PtNi2 [Immm], neutral platinum-site vacancy, 27-atom supercell, Pt-rich conditions; DFT (PBEsol); formation energy 2.02 eV